Measurements on Pt2Si (I4/mmm) find a work function of 5.6 eV (approximate mid-value of reported values). PBEsol gives a (101)-oriented surface of Pt₂Si (space group I4/mmm, no. 139) a work function φ of 5.01 eV. r2SCAN0 gives Ca24Mg7ScO32 (space group Fmmm) a D_calc of 3.49 g/cm³ and an energy relative to competing phases of 109 meV per atom. r2SCAN+rVV10 gives a (001)-oriented surface of Ruddlesden-Popper Ba₂PbO₄ an ionization potential of 4.09 eV. r2SCAN gives AgBe₁₆Sn₁₅As₃₂ (space group P4̄, no. 81) a ΔH_f of -0.21 eV per atom. r2SCAN+rVV10 gives a (102̄)-oriented surface of SbAs₃Te₆ (space group P2₁/m, no. 11) a surface energy per unit area of 0.19 J/m². In experiments on NiTe (P63/mmc), the bulk modulus is 103 GPa. r2SCAN+rVV10 gives NiTe (space group R3̄m, no. 166) a K_0 of 47 GPa. r2SCAN+rVV10 predicts that CdAu₂SnSeS₃ (space group Cm, no. 8) has a magnetic moment of 0.00 μ_B/atom. HSEsol predicts that InSbSe (space group Pnma) has a magnetic moment of 0.00 μ_B/atom. PBEsol gives a (213)-oriented surface of V₅GeSi₂ (space group I4/mcm, no. 140) a surface energy per unit area of 2.45 J/m². r2SCAN gives MgZr₅N₆ (space group C2/m, no. 12) an elongation ratio of the Wulff shape of 1, a flatness of the equilibrium crystal shape of 1.01, a weighted surface energy γ̄ (Wulff shape) of 1.54 J/m², an energy of formation for a particle 5 nanometres in size of -1.674 eV per atom and a sphericity of the Wulff shape of 0.81. B3LYP predicts that Ba₇CaW₈O₃₂ (space group I4̄, no. 82) has a D_calc of 6.05 g/cm³ and an energy relative to competing phases of 11 meV per atom. band alignment in G0W0 (on r2SCAN's bands) gives a (010)-oriented surface of CsSmCdTe₃ (space group Cmcm, no. 63) (remark: 4f levels left out) a G0W0 ionization potential of 3.80 eV and an electron affinity χ at the G_0W_0 level of 0.96 eV. r2SCAN predicts that W₃Al₂GeSi₃ (space group C2, no. 5) has a v_F (rms) of 3.27 10⁵ m/s, an ω_p,a of 2.34 eV, an intraband plasma frequency for b-axis polarisation of 2.30 eV and an intraband plasma frequency for c-axis polarisation of 3.65 eV. r2SCAN predicts that Mg₄Ag₃Tl (space group P4/mmm, no. 123) has a rigidity modulus of 19 GPa and an E-modulus of 52 GPa. r2SCAN+rVV10 gives Cr₃C₂ (space group Cmcm, no. 63) a largest local moment of 1.12 μ_B, a μ_0M of 0.00 T, a magnitude of the spin polarisation of the Fermi-level density of states of 0.00 % and an E(lowest non-FM order) − E(FM) of -54 meV per magnetic atom. r2SCAN gives a (201̄)-oriented surface of BaNb₃O₇N (space group Cm, no. 8) a surface energy per unit area of 0.59 J/m².